With r²SCAN+rVV10, we obtain for Mg3Se2S [I-4m2] a mass density of 2.93 g/cm³, an E_hull (compound itself excluded from the hull) of 41 meV/atom and a crystal binding energy relative to isolated atoms of 3.83 eV per atom.
With r²SCAN+U, we obtain for VY₃O₆ [R-3, No. 148] a calculated lowest direct bandgap of 1.57 eV.
Calculations on Ti₃FeMg₂N₆ [C2/m, No. 12] with r2SCAN yield an E_hull (compound itself excluded from the hull) of 21 meV/atom and a density of states at the Fermi level of 0.13 per eV per atom.
Calculations on Bi₃SnIn₄Ni₆ [R3m, No. 160] with r2SCAN yield a modulus of elasticity in shear of 19 GPa and a Young modulus of 50 GPa.
Calculations on AlTi₂B₂ [Cmmm, No. 65] with r2SCAN yield an atomic volume of 11.3 Å3/atom.
With r²SCAN+rVV10, we obtain for the (311) surface of Au3TaTe4 [P-43m] a surface energy of 0.52 J/m2.
Calculations on Ba₄NaB₃N₆ [Im-3m, No. 229] with PBEsol yield a ΔE_f of -1.04 eV per atom.
Calculations on Sn3GeSe4 [Pm] with r²SCAN+rVV10 yield a mass density of 5.86 g/cm³, an E_hull (compound itself excluded from the hull) of 15 meV/atom and a crystal binding energy relative to isolated atoms of 3.54 eV per atom.